Calculated properties

Calculations on HfSi/InGaP2(001) with r2SCAN with HSE06 band edges (remark: this method failed a lab check: a barrier's change between two contacts on one III–V crystal; this method failed a lab check: a barrier's change between two nitrides or other such compounds on Si or Ge) yield an n-type SBH of 0.901 eV and a p-type SBH of 0.833 eV.

Calculations on GaN covered by amorphous Al2Zn2O5 with r2SCAN with hybrid band edges (remark: a learned potential made the glass) yield a valence-edge offset (barrier for holes) of 1.17 eV.

Calculations on Fm-3m Cu(100) on P63/mmc MoTe2(0001) with r2SCAN+rVV10 (remark: this method failed a lab check: work of separation) yield a work of separation of 1.06 J m⁻².

With DFT (r2SCAN), we obtain for tetragonal ThNiAs2(102) surface (space group P4/nmm) a work function Φ of 3.75 eV.

Calculations on the KTaO3/YInO3 heterojunction, pseudomorphic on SrTiO3(001) with a dielectric-dependent hybrid+SOC yield a barrier height for holes going from KTaO3 to YInO3 of -0.365 eV, a theoretical energy gap of KTaO3 of 3.85 eV and a theoretical energy gap of YInO3 of 4.90 eV.

With r2SCAN+rVV10 with HSE06 band edges, we obtain for the Pd(111)/corundum-type Al2O3(11−20) interface an n-type SBH of 3.75 eV.

Calculations on tetragonal NaNi4Cd8 (space group I4/mmm) with DFT (r2SCAN) (remark: the crystal is unstable) yield an exothermicity of the reaction with Mg(s) of 0.79 eV per Mg atom.

Calculations on tetragonal Cu2ZnGeS4(001) on top of tetragonal SrMoO4(001) with r2SCAN+rVV10 with HSE06 band edges yield a barrier height for holes going from Cu2ZnGeS4 to SrMoO4 of 3.38 eV and a barrier height for electrons going from SrMoO4 to Cu2ZnGeS4 of -0.141 eV.

Calculations on cubic CdS(110) contacted by body-centered tetragonal In(101) with r2SCAN+rVV10 with HSE06 band edges (remark: this method failed a lab check: a barrier's change between two metals on one substrate) yield an n-type SBH of 0.353 eV and a p-type SBH of 1.76 eV.

With r2SCAN+rVV10, we obtain for a film of fcc Au(111) on ferroelectric orthorhombic HfO2(100), coincidence cell 4 (remark: this method failed a lab check: work of separation) a work of separation of 0.674 J m⁻².

Calculations on a film of fcc Al(111) on anti-Ruddlesden–Popper Ca4Bi2O(001) with r2SCAN+rVV10 yield a minimum interfacial distance of 2.93 Å and an interface dipole (ID) of 0.747 eV.

With r2SCAN+rVV10 with HSE06 band edges, we obtain for trigonal La2O3(0001) contacted by hexagonal TaSi2(0001) (remark: this method failed a lab check: a barrier's change between two metals on one substrate) an n-type SBH of 1.67 eV and a p-type SBH of 3.60 eV.

With r2SCAN+rVV10 with HSE06 band edges, we obtain for trigonal CaZn2P2(0001) on top of M'-GdTaO4(010) (remark: 4f levels left out) a barrier height for holes going from CaZn2P2 to GdTaO4 of 4.46 eV and a barrier height for electrons going from GdTaO4 to CaZn2P2 of 0.351 eV.

With DFT (r2SCAN), we obtain for hexagonal Zr2Se (space group P6_3/mmc) a magnetization M of 0.00 Bohr magnetons per atom.

With r2SCAN+rVV10, we obtain for Fm-3m Au(100) on I-42d MgSiAs2(100), fit 4 a minimum interfacial distance of 2.37 Å and an interface dipole (ID) of 0.512 eV.

Calculations on a film of trigonal Te(10-10) on tetragonal TlInSe2(110) with r2SCAN+rVV10 yield a work of separation of 0.266 J m⁻² and a minimum interfacial distance of 3.24 Å.

With hybrid DFT (HSE06), we obtain for CuAu-I GaAlAs2 a theoretical smallest direct gap of 1.91 eV and a theoretical band gap with SOC of 1.73 eV.

Calculations on Im-3m Nb(100) on Fm-3m PbPo(100) with r2SCAN+rVV10 (remark: this method failed a lab check: work of separation) yield a work of separation of 2.37 J m⁻².

With HSE06+SOC, we obtain for the InxAl1−xN (x = 0.125)/AlxGa1−xN (x = 0.3125) heterojunction, pseudomorphic on AlN(0001) (remark: this method failed a lab check: barrier for holes) a barrier height for holes going from In0.125Al0.875N to Al0.3125Ga0.6875N of -0.281 eV.

With r2SCAN+rVV10 with HSE06 band edges, we obtain for P-1 HfZrO4(001) [baddeleyite (001)] on P21/c TaON(100) a barrier height for holes going from HfZrO4 to TaON of -1.30 eV and a barrier height for electrons going from TaON to HfZrO4 of 0.993 eV.

Calculations on hexagonal Na3P(0001) contacted by fcc Pd(111) with r2SCAN+rVV10 with HSE06 band edges (remark: this method failed a lab check: a barrier's change between two metals on one substrate) yield an n-type SBH of -0.172 eV and a p-type SBH of 1.33 eV.

Calculations on the Ta2Se/1L-α-In2Se3 (tetrahedral In down) junction with r2SCAN+rVV10 yield an unrelaxed interfacial cleavage energy of 0.330 J m⁻², an interlayer distance of 3.15 Å, a work function Φ of the contact of 3.77 eV and a vacuum level with the sheet relative to that without it of 1.69 eV.

Calculations on a film of Tl on amorphous SiO2 with r2SCAN with HSE06 band edges (remark: a learned potential made the glass; doubtful) yield a p-type SBH of 5.64 eV.

With r2SCAN+rVV10, we obtain for the IrTe2/1L-MoSi2N4 junction an unrelaxed interfacial cleavage energy of 0.286 J m⁻², an interlayer distance of 3.52 Å, a work function Φ of the contact of 5.11 eV and a vacuum level with the sheet relative to that without it of -0.257 eV.